DFT results

Compound; Symmetry; Case; Functional; γ_surf [J/m2]
Nb2AlC MAX phase; P63/mmc; (11-20) surface, 6.2 Å film; DFT (PBE); 2.57